Within transition-state theory on r2SCAN+rVV10, the reaction [C4H9S]* + TiCl4 → Cl* + [C4H9S]TiCl3 at a full inhibitor layer of butanethiol (bound by BuSH → C4H9S* + ½ H2; 5.6 per nm²), less one molecule per cell, on bare TiN(100) (1.78 nm² cell, gas at 10 Pa) (remark: not checked against measurements; from a constrained structure, not a true saddle; the reference layer relaxed to a lower form; with estimated vibrations) is found to have a log10 of the reactive sticking coefficient at 250 °C of -10.2.
Within a collision-limit estimate on CCSD(T)//PBE0-D3(BJ), the gas-phase reaction GeF2(OH)2 → GeF2(OH) + OH (remark: not checked against measurements) is found to have a log₁₀ of the upper-bound high-pressure-limit rate coefficient in s⁻¹ at 200 °C of -30.8, a log₁₀ of the upper-bound high-pressure-limit rate coefficient in s⁻¹ at 300 °C of -22.2 and a log₁₀ of the upper-bound high-pressure-limit rate coefficient in s⁻¹ at 400 °C of -16.2.
Within r2SCAN on HSE06 geometries, Si on Ga's site next to a vacancy of Ga in β-Ga2O3 (space group C2/m) (charge -1, spin 1/2, on the Ga site with 4 O at a mean 1.84 Å and the Ga site with 4 O at a mean 1.84 Å, about Cs symmetry, nucleus: Ga with 4 O at 1.84 Å, 4.24 Å from the atom with the most spin) (remark: this charge is never the stable one; the isotropic part lacks core polarization; in a test radical the isotropic part was over 25% off the all-electron value) is found to have a gallium-69 contact hyperfine constant of -1.98 MHz and a ⁶⁹Ga anisotropic hyperfine parameter b (A∥ = a + 2b) of 3.56 MHz.
Within optB88-vdW//r2SCAN+rVV10, MoO2Cl2 adsorbed on a full inhibitor layer of dichlorodimethylsilane (bound by SiMe2Cl2 + H* → SiC2H6Cl* + HCl; 3.6 per nm²) on amorphous Al2O3 with 7.2 OH/nm² (1.11 nm² cell) (remark: not checked against measurements; one patch of a glass that a learned potential made; the slab has a lower form) is found to have a molecular adsorption energy, E(surface + molecule) − E(surface) − E(molecule) of -0.54 eV.
An O vacancy (charge +1; the missing O was bonded to 1 In, 1 Ga and 1 Zn; nearest metals Ga at 1.9 Å, Zn at 2.0 Å, In at 2.9 Å, Ga at 3.1 Å and Ga at 3.2 Å) in In-Ga-Zn oxide (amorphous, 1:2:1 metal atomic ratio) was studied in HSE06 on r2SCAN geometries (remark: not checked against measurements; a learned potential made the glass; this form is never the stable one in HSE06), where its rms width of the whole ESR spectrum from In, Ga and H hyperfine coupling equals 95.6 mT, its second-moment width √M2 of the full In, Ga and H ESR hyperfine envelope omitting the nucleus with the largest share of M2 equals 7.3 mT and its unpaired-spin participation ratio relative to the cell size (about 170 atoms) equals 0.028.
A surface Co atom (bonded to 9 Co, and to I of the adsorbate; level with the adsorbate-free surface's top heavy atom; one of 6 alike) beside reacted SiH2I2 (split into SiH (on Co), H (on Co) and 2 × I (on Co)) on clean Co(0001) (coverage 1.19 per nm²) was studied in r2SCAN on r2SCAN+rVV10 geometries (remark: other products may be lower), where its Co Bader charge (ground state) equals 0.04 e, its final-state partial charge on Co from Bader analysis, including the charge of the core hole equals -0.06 e, its ground-state μ_spin(Co) equals 1.81 μB, its local spin moment of Co in the presence of the core hole equals 0.50 μB and its initial-state Co 2p3/2 CLS range over like atoms (max − min) equals 0.09 eV.
a TaSi2(10-12) slab (space group No. 181) (outer planes as cut: Si2/Si/TaSi/Ta at depths of 0.0/0.5/0.9/1.3 Å) was studied in rev-vdW-DF2 (remark: not checked against measurements), where its work function Φ equals 4.93 eV. Measurements on TaSi2 (P6222) find a work function of 4.71 eV (298 K).
inward hopping of C at the Ru (10-10) facet (1.4 C atoms/nm², from its most stable site on the surface to that up to 2.15 Å deep) was studied in RPBE + harmonic transition-state theory on rescaled rev-vdW-DF2 geometries and vibrations (remark: a lower route may have been missed), where its log₁₀(k/s⁻¹) at 200 °C equals 3.4, its log₁₀(k/s⁻¹) at 300 °C equals 5.0 and its log₁₀(k/s⁻¹) at 400 °C equals 6.2.